Simulation summary

At the DFT (PBEsol) level, the band of the antisymmetric C-H stretch of CH3 bonded to C (the higher in wavenumber of 2 such; 4 modes per cell) at the reacting site after the step Si-H* + Ir(acac)3 → Si-Ir(acac)2* + Hacac on H-terminated Si(100)-(2×1) (one H per dimer atom) (1.2 nm² cell) (remark: the product may have lower forms) shows a harmonic wavenumber (intensity-weighted mean) of 3066 cm-1.
According to r2SCAN with semicore states, an O atom (bonded to 2 In and 1 Ga at 1.79 to 2.11 Å) in non-crystalline In-Ga oxide of metal composition In:Ga = 1:2 (defect-free, quenched sample 5) (remark: such values missed their lab check; a learned potential made the glass) has a quadrupole coupling C_Q of ¹⁷O of 3.68 MHz.
According to r2SCAN meta-GGA, an In atom (bonded to 5 O; 2.67 Å from the defect) at an O vacancy holding one H (charge -1; as H on metal; the missing O was bonded to 2 In and 2 Ga; nearest metals Ga at 2.3 Å, In at 2.3 Å, Ga at 2.5 Å, In at 2.7 Å and Ga at 2.8 Å) in non-crystalline In-Ga oxide of metal composition In:Ga = 1:1 (remark: such values missed their lab check, which had only other elements; a learned potential made the glass; it may ionize in a larger cell; metals trap two of the electrons, and in HSE06 such forms are almost never as stable as charge +1) has a quadrupole coupling C_Q of ¹¹⁵In of 320 MHz and a field-gradient asymmetry η of 0.47.
According to HSE06 on r2SCAN geometries, a Ga atom (bonded to 5 O; to 4 O without the defect; 3.80 Å from the defect) at an O vacancy (charge +2; the missing O was bonded to 3 Ga; nearest metals Ga at 2.1 Å, Ga at 2.3 Å, Ga at 2.7 Å, Ga at 2.7 Å and Ga at 3.8 Å) in amorphous In-Ga oxide (In:Ga = 1:5) (remark: such values missed their lab check; a learned potential made the glass) has a quadrupole coupling C_Q of ⁷¹Ga of 13.8 MHz.
According to r2SCAN on r2SCAN+rVV10 geometries, one Ar atom in amorphous La2Si2O7 (at one cell's bottleneck, in a ring of 4 La, 1 Si and 5 O atoms, centred 1.68 Å from the nearest atom of the undisturbed glass, closest contact Ar to O 2.60 Å) (remark: not checked against measurements; a learned potential made the glass; bonds of the glass change; one of the path's saddles is unconfirmed, so the barrier may be too low) has a barrier to permeation (highest point of the easiest path through the glass, relative to the free gas) of 2.65 eV and a barrier to diffusion (highest point of the easiest path through the glass, relative to the lowest site) of 1.82 eV.
According to r2SCAN+rVV10//rev-vdW-DF2, cyclo[CCHCHCHCH] adsorbed on Si-terminated PtSi(011) (axes b < a < c) precovered with 12.7 Pt per nm² (1.58 nm² cell) (remark: the same calculation in rev-vdW-DF2 missed its lab check on clean surfaces; the surface itself rearranges; the layer rearranges into a lower form than its reference; an adsorbed state may be short-lived; the layer is metastable) has a formation energy (against CH4(g) and H2(g)) of 5.98 eV and a change in adsorption energy from the clean surface (positive if weaker) of 0.09 eV.
According to harmonic transition-state theory on RPBE//rev-vdW-DF2, the reaction Al(C2H5)(EtCp)* → Al(EtCp)* + C2H5* on Al-terminated Ni2Al3(10-11) (remark: the barrier may be too low, as DFT didn't follow the whole path; the barrier may be far too high, as the path may not begin at the reactant's lowest pose) has a log10 of the backward rate constant in s⁻¹ (300 °C, per site at unit coverages) of 2.9.
According to r2SCAN meta-GGA, an O atom (bonded to 1 In, 1 Ga and 1 Zn; 2.31 Å from the defect) at interstitial H (charge +1; as a hydroxyl; nearest metals In at 2.6 Å, In at 2.7 Å, In at 2.7 Å, Zn at 2.9 Å and Ga at 2.9 Å) in amorphous phase of In-Ga-Zn-O with 5:1:6 cation stoichiometry (remark: not checked against measurements; a learned potential made the glass; includes a lasting rearrangement of the glass; without the cell's charged background, about 0.2 eV higher per unit of positive charge; with the core hole its sign may differ) has an initial-state O 1s binding-energy shift (relative to its element's mean in the defect-free film) of -0.20 eV and an initial-state O 1s binding-energy shift (relative to the same atom without the defect) of 0.10 eV.